the ruthenium platinum sulfide RuPtS4 (Cmmm, No. 65) was studied in DFT (PBEsol), where its a equals 7.500 Å, its length of lattice vector b equals 7.549 Å, its c equals 3.708 Å, its mass per unit volume equals 6.714 g/cc, its mean nearest-neighbor separation equals 2.316 Å and its shortest Ru–X distance (X in the first shell) equals 2.300 Å.

In3Al2GaP3As3 (Cm) (-3% uniaxial strain along [001]) was studied in DFT (PBEsol), where its a equals 7.053 Å, its length of lattice vector b equals 12.40 Å, its c equals 6.853 Å, its mass per unit volume equals 4.579 g/cc, its mean nearest-neighbor separation equals 2.414 Å and its shortest In–X distance (X in the first shell) equals 2.513 Å.

Within r2SCAN meta-GGA, SnGeSi4 (P3m1, No. 156) is found to have an a of 4.004 Å, a c of 9.832 Å, a mass per unit volume of 3.693 g/cc and a mean nearest-neighbor separation of 2.391 Å.

Within DFT (PBE), K2WF4Cl2 (P4/mmm, No. 123) is found to have an a of 4.226 Å, a c of 11.08 Å, a mass per unit volume of 3.431 g/cc and a mean nearest-neighbor separation of 2.447 Å.